Ni5(SeO3)4Br2 in P-1 by Meep, on r2SCAN+U with the gap of HSE06 => extinction ratio of the wire grid at 193 nm 21.7 dB, wire-grid polarizer transmittance at 193 nm 33 %
ordered Ba0.8Sr0.2HfO3 in R-3m by r²SCAN => V/N 14.5 A^3/atom
Rb2TeO3 in C2/m by PBE0 => calculated smallest direct band-gap energy E_g,dir 5.72 eV, crystallographic density D_x 3.99 g/cm^3, energy above the convex hull of competing phases 10 meV atom⁻¹
ordered InSb0.5P0.5(110) surface in I-42d by r2SCAN+rVV10 => valence band maximum below the vacuum level 5.08 eV
Pr2SeS2 in P-3m1 by HSE06 (remark: 4f levels left out) => calculated smallest direct band-gap energy E_g,dir 2.90 eV, bandgap calculated with spin–orbit coupling (SOC) 2.71 eV
Ca3Zr2O7 in Cmcm by HSE06 => calculated band gap 5.05 eV
CaCuIn5 in P4/mmm by r²SCAN => 300 K resistivity of 8-nm-wide square nanowires from r2SCAN, corrected for spin-orbit interaction where applicable 30.2 μΩ-cm, Drude relaxation time at 300 K (r2SCAN, with any spin-orbit correction) 7.1 fs, electrical resistivity due to phonon scattering at 77 K in the Ziman approximation, using r2SCAN with any correction for spin-orbit interaction 3.41 μΩ-cm, ħω_p (r2SCAN, incl. any SOC correction) 6.62 eV, phonon-limited TCR at 300 K (r2SCAN, including any SOC correction) 0.343 % per K, resistivity anisotropy ρ_max/ρ_min (r2SCAN, with any spin-orbit correction) 1.26
wurtzite InP in P63mc by AMSET without the carriers' screening of phonons (r2SCAN's bands fitted to HSE06's, with spin-orbit coupling) => ratio of POP to total scattering rate for holes in the pristine crystal at T = 600 K 94 %, ratio of the maximum p-type power factor along the best axis to the worst-axis power factor at the same carrier concentration (AMSET, 600 K) 1.1, peak thermoelectric power factor (PF) for holes along the most favorable axis calculated with AMSET at 600 K 26.9 μW/(cm K²), AMSET-predicted p-type electrical conductivity at a carrier density of 10¹⁹ cm⁻³ and T = 600 K 45 S/cm, AMSET-calculated mobility at 600 K for a hole concentration of 10¹⁹ cm⁻³ 28 cm² V⁻¹ s⁻¹
Sr2Zn3As2O2(105) surface in I4/mmm by r²SCAN => valence band maximum below the vacuum level 3.65 eV
Ba4Zn3Ga5(11-28) surface in P-6m2 by r²SCAN => work function φ 2.87 eV
Cu2Ta2O7 in P-1 by r2SCAN+U => thermal-conductivity-weighted median phonon mean free path Λ_50 at 300 K (Boltzmann transport, r2SCAN with Hubbard U) 16.8 nm, 4-phonon to total scattering rate ratio τ_4ph⁻¹/τ_tot⁻¹ for heat-carrying modes (phonon BTE, r2SCAN+U, 300 K) 18.5 %, r2SCAN+U lattice thermal conductivity at 300 K for a grain size of 50 nm, normalized to the bulk value 75.3 %
Bi2TeO6 in Cmce by r2SCANh => formation energy from the elements -1.23 eV atom⁻¹
IrCuB in Fdd2 by r²SCAN => formation energy from the elements -0.21 eV atom⁻¹
BaAl2Ti2O8 in P-3 by HSE06 => V/N 16.4 A^3/atom
SrScIO6 in P312 by r²SCAN => crystallographic density D_x 4.53 g/cm^3, energy above the convex hull of competing phases -42 meV atom⁻¹, cohesive energy (E_coh) 4.77 eV atom⁻¹
Ge2As2Te5 in P-3m1 by HSE06 => calculated band gap 0.49 eV
HfSi2O6(110) surface in C2/c by r²SCAN => E_surf 1.02 J/m^2
cubic GeTe in Fm-3m by Meep, on r2SCAN+rVV10 with the gap of HSE06 => extinction ratio of the wire grid at 248 nm 14.0 dB, wire-grid polarizer transmittance at 248 nm 49 %
Cs2SiAs2 in Ibam, temperature: 300 by Boltzmann equation in PBEsol => average lattice thermal conductivity at 300 K from the Boltzmann transport equation (PBEsol) 0.90 W/m·K, smallest principal value of the PBEsol BTE lattice thermal conductivity tensor at 300 K 0.37 W/m·K, lattice thermal conductivity anisotropy κ_max/κ_min at 300 K (PBEsol, BTE) 4.98, mean frequency-normalised phonon broadening at 300 K from Boltzmann transport with the PBEsol functional 3.60 %, ratio of off-diagonal to total phonon thermal conductivity at 300 K in a PBEsol BTE calculation 8.00 %
In2Se2S in I41md by r²SCAN => r2SCAN phonon thermal conductivity in the a direction at 300 K from Boltzmann transport theory 1.40 W/m·K, phonon thermal conductivity along b at 300 K from r²SCAN Boltzmann transport calculations 1.40 W/m·K, lattice thermal conductivity along [001] at 300 K obtained by solving the BTE with r2SCAN force constants 1.23 W/m·K, MFP below which phonons contribute 50% of κ_lat at 300 K (r²SCAN, BTE) 37.7 nm, average LTC at 300 K excluding isotope scattering, from r2SCAN Boltzmann transport calculations 1.35 W/m·K, 4-phonon to total scattering rate ratio for heat-carrying modes (phonon BTE, r2SCAN, 300 K) 38.4 %
Ag2SiO3 in P212121 by GGA-PBEsol => calculated smallest direct band-gap energy E_g,dir 0.61 eV, bandgap calculated with spin–orbit coupling (SOC) 0.56 eV
NaZn2AlS4 in I-42m by r2SCAN+rVV10 => crystallographic density D_x 3.08 g/cm^3, energy above the convex hull of competing phases 57 meV atom⁻¹, cohesive energy (E_coh) 3.71 eV atom⁻¹
stishovite (SiO2) in P42/mnm by strained cells' stresses (r2SCAN) => longitudinal (P-wave) modulus fed into AMSET 612 GPa
Gd7Pt2Te2 in Imm2 by HSE06 => calculated band gap 0.00 eV